Simulation summary

bare W(110) as against amorphous SiO2 with 4.1 × 10¹⁴ OH/cm², initial uptake of (cyclopentadienyl)tris(dimethylamido)hafnium after the inhibitor trichloro(propyl)silane (100 Pa; a full layer wherever it stays), precursor supplied at 10 Pa | transition-state theory on rev-vdW-DF2//r2SCAN+rVV10 (no better than guessing on published processes) (remark: this method missed its lab check on sticking probabilities; first steps on ideal surfaces, not a film's selectivity; one patch of a glass that a learned potential made; the slab has a lower form; this approach missed its lab check on selectivity; uptake on W(110) is rough) | log10(R_W(110)/R_SiO2) for uptake at 150 °C -7.0 | log10(R_W(110)/R_SiO2) for uptake at 250 °C -7.8